Calculated properties

According to transition-state theory with Eckart tunneling on r2SCAN-D4//ωB97X-D3(BJ), SiH(CH3)3 + CH3CH2OH → Si(CH3)3(OCH2CH3) + H2 (gas-phase protonolysis) (remark: the same calculation in ωB97M-V missed its lab check on rates) has a log10 of the rate constant in cm³ molecule⁻¹ s⁻¹ (100 °C, high-pressure limit) of -32.4, a log10 of the rate constant in cm³ molecule⁻¹ s⁻¹ (200 °C, high-pressure limit) of -28.7, a log10 of the rate constant in cm³ molecule⁻¹ s⁻¹ (300 °C, high-pressure limit) of -26.2 and a log10 of the rate constant in cm³ molecule⁻¹ s⁻¹ (400 °C, high-pressure limit) of -24.4.
According to r2SCAN ΔSCF, a Zn atom (neighbours O at 1.96, 1.96, 1.97 and 2.04 Å; nearest metal Zn at 3.00 Å) in amorphous In-Zn mixed oxide with a molar In-to-Zn ratio of 1:3 (quenched structure 6, no defects) (remark: not checked against measurements; a learned potential made the glass) has a core-level Zn 2p binding-energy shift (relative to its element's mean in the defect-free film) of -0.21 eV.